First-principles data

| Formula | Symmetry | Case | Functional | Remark | Result |
|---|---|---|---|---|---|
| cobalt magnesium aluminum silicide (Co₆Mg₃AlSi₂) | Immm, orthorhombic | - | MS0 | - | calculated band gap 0.00 eV |
| rubidium silver bismuth chloride (Rb₂AgBiCl₆) | I4/m, tetragonal | S on the Cl site (4-fold site), on 1 of 18 sublattice sites | r2SCAN meta-GGA | - | substitution energy 2.44 eV |
| wolframite InTaO₄ | P2/c, monoclinic | Y on the In site, on 1 of 4 sublattice sites | r2SCAN meta-GGA | - | lattice constant a 4.909 Å; lattice constant b 5.787 Å; lattice constant c 5.191 Å; mean distance from the doped site to its 6 nearest neighbours 2.254 Å; change in volume per atom 1.571 % |
| magnesium scandium platinum silicide (MgScPt₄Si₂) | Amm2, orthorhombic | Au on the Pt site (site 2 of 2), on 1 of 12 sublattice sites | DFT-LDA | doubtful: it includes the strain energy of another functional's geometry | substitution energy 0.93 eV |
| Lu₄B₃C₄ | P2/m, monoclinic | neutral Lu vacancy (11-fold site), periodic cell with 44 atoms | r2SCAN meta-GGA | - | density of states within about 0.4 eV of the Fermi level 0.200 states/eV per atom |
| Ta₄SiSe₈ | F4̄3m, cubic | (001) facet, 5.2 Å thick | r2SCAN meta-GGA | - | surface energy 0.29 J/m² |
| Rb₂CdSbH | P2₁/m, monoclinic | (010) facet, 9.4 Å thick | r2SCAN meta-GGA | - | ionization potential 2.96 eV |
| 21R-SiC | R3m, rhombohedral | Na on the Si site (site 6 of 7), 3.57% Na doping | mTASK | - | net spin moment of the cell 1.008 μB; largest spin moment on one atom 0.292 μB |
| Rb2SiS3 | C2/m | Sr substituting for Rb (5-fold site), 1 in 12 | PET-OMat-S (machine-learned potential) | - | substitution energy -0.66 eV |
| Mn3Fe4 | R3 | - | GGA-PBEsol | - | density of states within about 0.4 eV of the Fermi level 1.363 states/eV per atom; spin polarisation near the Fermi level 40.34 %; largest spin moment on one atom 2.091 μB |
| GdNbO4 | C2/c | N substituting for O (3-fold site), 1 in 16 | GGA-PBEsol | - | substitution energy 5.38 eV |
| cobalt nickel silicide (CoNiSi₂) | Pmc2₁, orthorhombic | (010) facet, 17.3 Å thick | r2SCAN meta-GGA | - | surface energy 3.23 J/m² |
| RbK2LaI6 | R3 | neutral I vacancy (site 2 of 2), 30-atom cell | GGA-PBEsol | - | net spin moment of the cell 1 μB; largest spin moment on one atom 0.260 μB |
| CaGe2O5 | P-1 | - | DSH | - | calculated widest gap near the Fermi level 6.290 eV; calculated gap between filled and empty levels 6.290 eV |
| Mg-Rh-Pt compound Mg₃RhPt₂ | P3̄m1, trigonal | (101̄0) facet, 11.4 Å thick | optB88-vdW | - | density of states within about 0.2 eV of the Fermi level 0.400 states/eV per atom |
| ordered Sb₂Se₁.₅Te₁.₅ | Cm, monoclinic | 2D form, 2L | r²SCAN+rVV10 | doubtful | ionization potential 5.18 eV |